At the PBEsol level, the (001) surface of β-MoGe2 in I4/mmm (4.1 Å film) shows a surface formation energy of 1.69 J/m2.

At the MACE-MPA-0 (machine-learned potential) level, FeCoNi (010) in Imm2, No. 44 (8.7 Å slab) shows a surface formation energy of 2.48 J/m2.

According to LDA, the (11-20) surface of CdNiO2 in P3m1 (8.1 Å film) has a surface formation energy of 0.67 J/m2.

At the AM05 level, the (001) surface of PtCuAl2 in P21 (14.5 Å film) (remark: doubtful: it includes the strain energy of another functional's geometry) shows a surface formation energy of 1.56 J/m2.

According to PBEsol, the (110) surface of MgZnO2 in P4/mmm (8.5 Å film) has a surface formation energy of 0.87 J/m2.

According to PBEsol+D3(BJ), fcc copper (111) (22.7 Å slab) (remark: doubtful: it includes the strain energy of another functional's geometry) has a surface formation energy of 2.61 J/m2. In experiments on Cu (Fm-3m), the mean surface energy is 1.67 J/m².

According to PBEsol+D3(BJ), Na2HF (110) in P4/mmm, No. 123 (9.4 Å slab) (remark: doubtful: it includes the strain energy of another functional's geometry) has a surface formation energy of 0.50 J/m2.

At the PBEsol level, ordered Ta0.5Nb0.5N (11-20) in P-6m2, No. 187 (8.8 Å slab) shows a surface formation energy of 3.34 J/m2.

At the PBEsol level, Mg2Ag (001) in I4/mmm, No. 139 (5.0 Å slab) shows a surface formation energy of 0.79 J/m2.

According to MACE-MPA-0 (machine-learned potential), BeGeAs2 (11-20) in R3m, No. 160 (7.6 Å slab) has a surface formation energy of 0.61 J/m2.

According to r²SCAN, NbSn2 (010) in Fddd, No. 70 (7.4 Å slab) (remark: doubtful: it includes the strain energy of another functional's geometry) has a surface formation energy of 1.21 J/m2.

At the PBE level, the (110) surface of TiNbSi4 in F222 (8.3 Å film) (remark: doubtful: it includes the strain energy of another functional's geometry) shows a surface formation energy of 2.47 J/m2.